Simulation summary

r2SCAN predicts that an extra Ir atom in amorphous Zn2SiO4 (charge 0, mean over cells' lowest sites) (remark: a learned potential made the glass; charge or spin leaves the guest in some cells) has a net atomic charge of Ir from Bader analysis of 0.39 e and a total magnetization of 1 μ_B.